Simulation summary

1. diffusion of the interstitial Cu along the Σ13 (320)[001] symmetric tilt grain boundary in rock-salt TiN: RPBE (remark: not checked against measurements) defect segregation energy, E_seg, from the TiN bulk to the boundary (negative for attraction) -6.34 eV